{"formula": "CaRhGa4", "sg": "Pmma, No. 51", "xc": "r²SCAN", "G-modulus [GPa]": 48.3, "Young's modulus [GPa]": 121, "negative ratio of transverse to axial strain": 0.26, "volumetric mass density [g/cm^3]": 6.47, "incompressibility K [GPa]": 83.4, "AU": 0.28}
{"formula": "LaSbO2Se", "sg": "Cmcm, No. 63", "xc": "r²SCAN", "G-modulus [GPa]": 49.5, "Young's modulus [GPa]": 125, "negative ratio of transverse to axial strain": 0.26, "volumetric mass density [g/cm^3]": 6.69, "incompressibility K [GPa]": 81.7, "AU": 0.55}
{"formula": "CaLa2Pt9", "sg": "R-3m", "xc": "r²SCAN", "G-modulus [GPa]": 52.1, "Young's modulus [GPa]": 142, "negative ratio of transverse to axial strain": 0.36, "volumetric mass density [g/cm^3]": 15, "incompressibility K [GPa]": 166, "AU": 0.48}
{"formula": "C18H12CoN2S2", "sg": "P21/c, No. 14", "xc": "r2SCAN+rVV10", "G-modulus [GPa]": 6.8, "Young's modulus [GPa]": 17.8, "negative ratio of transverse to axial strain": 0.32, "volumetric mass density [g/cm^3]": 1.85, "incompressibility K [GPa]": 16.4, "AU": 2.6}
{"formula": "ScCu2Si2", "sg": "I4/mmm, No. 139", "xc": "r²SCAN", "G-modulus [GPa]": 74.8, "Young's modulus [GPa]": 189, "negative ratio of transverse to axial strain": 0.26, "volumetric mass density [g/cm^3]": 5.23, "incompressibility K [GPa]": 131, "AU": 0.14}
{"formula": "C14H22Cu3O16S2", "sg": "P-1, No. 2", "xc": "r2SCAN+rVV10", "G-modulus [GPa]": 6.6, "Young's modulus [GPa]": 17.8, "negative ratio of transverse to axial strain": 0.35, "volumetric mass density [g/cm^3]": 2.09, "incompressibility K [GPa]": 18.4, "AU": 3.4}
{"formula": "Mn3Co3Si2", "sg": "R3m, No. 160", "xc": "r²SCAN", "G-modulus [GPa]": 112, "Young's modulus [GPa]": 275, "negative ratio of transverse to axial strain": 0.22, "volumetric mass density [g/cm^3]": 7.37, "incompressibility K [GPa]": 166, "AU": 0.63}
{"formula": "La3In2Ga4", "sg": "C2/m, No. 12", "xc": "r²SCAN", "G-modulus [GPa]": 47.5, "Young's modulus [GPa]": 115, "negative ratio of transverse to axial strain": 0.21, "volumetric mass density [g/cm^3]": 6.59, "incompressibility K [GPa]": 63.3, "AU": 0.16}